Calculated properties

We ran r²SCAN+rVV10 on orthorhombic Ba9Bi2Te6 in Cmcm, No. 63 and found that its V/N is 45.3 Å³ per atom.
We ran r²SCAN+rVV10 on K12Zn6OTe11 in Cm and found that its V/N is 33.3 Å³ per atom.
When orthorhombic CsCuHfS3 in Cmcm, No. 63 is calculated with r²SCAN+rVV10, the rigidity modulus is 32 GPa and the Young's modulus is 79 GPa.
When a (01-11)-oriented trigonal Ba24Ir(BO3)8P7 surface in P-3m1, No. 164 is calculated with r2SCAN, the γ_surf is 0.66 J/m^2.
When monoclinic Al3S4Cl in C2, No. 5 is calculated with r2SCAN, the theoretical electronic band gap is 3.38 eV.
We ran r2SCAN on cubic barium difluoride in Fm-3m, No. 225 and found that its density ρ is 4.90 g/cc, its decomposition energy ΔE_d (compound minus competing phases) is -848 meV/atom and its E_coh is 5.45 eV per atom. In the lab, it shows a density of 4.89 g/cm³ (undoped) and a cohesive energy of 5.31 eV per atom (heats of formation).
When MgGaSbTe in R3m is calculated with r²SCAN+rVV10, the V/N is 31.0 Å³ per atom.
We ran HSE06, as a correction to r²SCAN+rVV10 on a (010)-oriented orthorhombic CsBeAl2SbTe3 surface in C2221, No. 20 and found that its ionisation energy calculated with HSE06 is 1.52 eV and its hybrid-functional (HSE06) electron affinity at the most stable facet is -0.39 eV.
We ran r²SCAN+U on monoclinic Y6WMo5O18 in P21, No. 4 and found that its ΔE_f is -2.93 eV per atom.
We ran HSE06 on monoclinic Li6CdGe3Te2S8 in C2, No. 5 and found that its theoretical electronic band gap is 3.07 eV.
When a neutral vacancy on the Se sublattice in rhombohedral TlLaSe2 in R-3m, No. 166 is calculated with r2SCAN, the ΔM_tot per vacancy is 0.00 μB.
We ran r²SCAN+U on MnHfO3 in Pba2 and found that its V/N is 12.4 Å³ per atom.
When monoclinic RbAgZrTe2S in P21/m, No. 11 is calculated with r2SCAN, the density ρ is 5.33 g/cc, the decomposition energy ΔE_d (compound minus competing phases) is -11 meV/atom and the E_coh is 3.95 eV per atom.
When the (10-11) surface of (NH4)6Tl3Mg8OsF27 in R-3 is calculated with r2SCAN (remark: may be polar), the γ_surf is 0.73 J/m^2.
When monoclinic SbO(PO4) in C2/c, No. 15 is calculated with HSE06, the theoretical smallest valence-to-conduction band separation at the same k-point is 4.84 eV.
When trigonal Ac3O4 in P-3m1, No. 164 is calculated with r2SCAN (remark: the magnetic order is undecided), the net spin moment is 0.00 μ_B/atom.
When tetragonal MnAlSi in P4/nmm, No. 129 is calculated with r2SCAN, the area-averaged γ of the equilibrium crystal shape (ECS) is 1.59 J/m^2, the flatness of the equilibrium crystal habit is 1, the elongation of the equilibrium morphology is 1.11, the degree of sphericity of the equilibrium crystal habit is 0.94 and the formation energy E_f of 5 nm NPs is -0.100 eV per atom.
When a (11-22)-oriented trigonal CaTiTeO6 surface in P312, No. 149 is calculated with r2SCAN, the γ_surf is 1.00 J/m^2.
When trigonal YCu2ScTe4 in P3m1, No. 156 is calculated with HSE06, the theoretical electronic band gap is 1.10 eV.
We ran r²SCAN+U on monoclinic Na4Cr5O10 in C2/m, No. 12 and found that its density ρ is 4.21 g/cc.
We ran PBEsol on Sb as a dilute alloying solute in cubic Ti16Ru15Sb in Fm-3m, No. 225 (remark: with the Sb on Ti) and found that its dopant solution energy is -0.42 eV, its dopant solution enthalpy ΔH_sol at the solid solubility limit is 0.07 eV, its dopant relaxation volume is 4.3 Å^3 and its dopant–vacancy binding energy is 0.29 eV.
We ran r2SCAN on a (0001)-oriented trigonal Zr2CSb2 surface in P-3m1, No. 164 (remark: on (0001), next to Sb) and found that its activation barrier E_a for dissociative adsorption of H2O(g) calculated with the r2SCAN functional is 2.19 eV, its kinetic barrier to dissociation of surface-bound H2O with the r2SCAN meta-GGA is 2.31 eV, its r2SCAN transition-state energy for H2O dissociation is 2.19 eV and its r2SCAN dissociative adsorption energy of H2O (adjacent fragments) is 2.16 eV.
When a (100)-oriented orthorhombic Ga5Al6SbAs10 surface in Imm2, No. 44 is calculated with r2SCAN, the γ_surf is 0.76 J/m^2.
We ran r2SCAN on trigonal Li2La5Y3Si6O24(O2) in P3, No. 143 and found that its ΔE_f is -3.35 eV per atom.